3C-SiC (space group F-43m, cubic), (H_{i}–N_{C}) defect complex, 3C polytype, charge 0, C2v symmetry, local vibrational mode: the 3rd highest of 4 by r²SCAN → H→D isotope shift of the defect's harmonic vibrational frequency -347.5 1/cm, harmonic isotopic frequency ratio ω_H/ω_D (D substituted for the H atom of the defect) 1.340